First-principles data

Crystal & Symmetry & Case & Method & Remark & Result \\
\hline
In$_{3}$AlO$_{6}$ & R-3, rhombohedral & magnesium dopant on an aluminum site (Mg$_{Al}$), 3b site (0, 0, 0.5) & r2SCAN with HSE06 band edges & further charges may be stable & full width at half maximum of the emission band at 300 K for electron capture at charge 0 0.58 eV \\
cotunnite-type CaF$_{2}$ & - & fluorine self-interstitial (F$_{i}$) & r2SCAN with HSE06 band edges & - & full width at half maximum of the emission band at 300 K for electron capture at charge 0 1.09 eV \\
ZrMo2O8 & C2/m & O vacancy, site 4i at 0.16 0 0.28 & HSE06 & further charges may be stable & luminescence band width at 300 K for capture of a hole by the defect with charge +1 0.79 eV \\
Tl$_{2}$HfSe$_{3}$ & P2$_{1}$/m, monoclinic & niobium dopant on a hafnium site (Nb$_{Hf}$) & r2SCAN+rVV10 with HSE06 band edges & - & luminescence band width at 300 K for capture of a hole by the defect with charge -1 0.31 eV \\
BaSe$_{2}$ & C2/c, monoclinic & arsenic dopant on a selenium site (As$_{Se}$) & r2SCAN+rVV10 with HSE06 band edges & - & luminescence band width at 300 K for capture of a hole by the defect with charge -1 0.35 eV \\
tetragonal HfO$_{2}$ & - & europium dopant on a hafnium site (Eu$_{Hf}$) & r2SCAN with HSE06 band edges & further charges may be stable & luminescence band width at 300 K for capture of a hole by the defect with charge -2 0.61 eV \\
alpha-Bi$_{2}$O$_{3}$ & - & carbon dopant on an oxygen site (C$_{O}$), 4e (0.28, 0.2, 0.21) & r2SCAN with HSE06 band edges & further charges may be stable & full width at half maximum of the emission band at 300 K for electron capture at charge -1 0.48 eV \\
SrAl$_{2}$Se$_{4}$ & Cccm, orthorhombic & lithium dopant on a strontium site (Li$_{Sr}$) & r2SCAN+rVV10 with HSE06 band edges & further charges may be stable & full width at half maximum of the emission band at 300 K for electron capture at charge 0 0.36 eV \\
MgMoTeO6 & P21212 & Tm on Te's site & r2SCAN+rVV10 with HSE06 band edges & - & full width at half maximum of the emission band at 300 K for electron capture at charge 0 0.67 eV \\
Ga$_{5}$P$_{3}$Se$_{3}$ & Pmm2, orthorhombic & manganese dopant on a gallium site (Mn$_{Ga}$), 2g (0, 0.34, 0.01) & r2SCAN with HSE06 band edges & - & full width at half maximum of the emission band at 300 K for electron capture at charge 0 0.26 eV \\
Ca$_{4}$SiN$_{4}$ & P2$_{1}$/c, monoclinic & carbon dopant on a nitrogen site (C$_{N}$), 4e (0.4, 0.53, 0.6) & r2SCAN with HSE06 band edges & further charges may be stable & luminescence band width at 300 K for capture of a hole by the defect with charge -1 0.47 eV \\
zinc-blende GaAs & F-43m & As on Ga's site & DD-RSH-CAM & - & luminescence band width at 300 K for capture of a hole by the defect with charge 0 0.24 eV \\
MgZn3S4 & I-42m & Zn on S's site & r2SCAN with HSE06 band edges & - & luminescence band width at 300 K for capture of a hole by the defect with charge +1 0.48 eV \\
BaCaGa4O8 & Imm2 & Ca on Ba's site & r2SCAN with HSE06 band edges & - & full width at half maximum of the emission band at 300 K for electron capture at charge +1 0.77 eV \\
β-ZnP$_{2}$ & P2$_{1}$/c, monoclinic & sulfur dopant on a phosphorus site (S$_{P}$), 4e (0.38, 0.57, 0.72) & r2SCAN with HSE06 band edges & - & full width at half maximum of the emission band at 300 K for electron capture at charge +1 0.30 eV \\
ZnAu2F8 & P21/c & O on F's site, site 4e at 0.07 0.1 0.19 & r2SCAN with HSE06 band edges & further charges may be stable & luminescence band width at 300 K for capture of a hole by the defect with charge -1 0.47 eV \\